{"compound": "CuSn2SeS3", "space_group": "R-3m", "system": "neutral S vacancy, 28-atom cell", "method": "HSE06", "average DOS within approximately ±0.4 eV of the Fermi level [states/eV per atom]": 0.181}
{"compound": "TaCo2Ni", "system": "(100) film, about 9 Å thick", "method": "r2SCAN", "remark": "doubtful", "work function φ [eV]": 4.46}
{"compound": "Al₈N₇P", "space_group": "No. 8", "system": "point defect Va_{Al}⁰ (site 2 of 8), 32-site supercell", "method": "PBEsol", "remark": "doubtful", "net μ_spin per cell [μ_B]": 0.191, "largest atomic spin magnetic moment [μ_B]": 0.010}
{"compound": "BaIrAlO₆", "space_group": "No. 149", "system": "point defect Baᵢ⁰, 54-atom cell, μ_i = μ_i(pure element)", "method": "PET-OMat-S (machine-learned potential)", "formation enthalpy [eV]": -3.71}
{"compound": "ordered Ga₀.₂₅Al₀.₇₅N", "space_group": "No. 2", "system": "point defect Va_{Al}⁰ (site 2 of 3), 32-atom cell, μ_i = μ_i(pure element)", "method": "PBEsol", "remark": "doubtful: it relaxed to a cell whose proportions differ from the given one's by over 8%", "formation enthalpy [eV]": 7.65}
{"compound": "Mn₈Si", "space_group": "No. 139", "system": "point defect Va_{Mn}⁰ (next to 10 Mn and 2 Si), 27-site supercell", "method": "PBEsol", "remark": "doubtful", "average DOS within approximately ±0.4 eV of the Fermi level [states/eV per atom]": 1.260, "spin polarization near the Fermi level [%]": 3.32, "net μ_spin per cell [μ_B]": 0.994, "largest atomic spin magnetic moment [μ_B]": 1.091}
{"compound": "NaAlSe₂", "space_group": "No. 140", "system": "(1 0 0) face, d_slab = 7.5 Å", "method": "HISS", "IP [eV]": 7.17}
{"compound": "PbNbO₃", "space_group": "No. 221", "system": "point defect In_{Pb}, doped with 25% indium", "method": "HSE06", "average DOS within approximately ±0.4 eV of the Fermi level [states/eV per atom]": 0.236}